[r²SCAN and r²SCAN+rVV10] monoclinic SbSe2 in C2/m: highest polar longitudinal optical phonon frequency = 230 cm⁻¹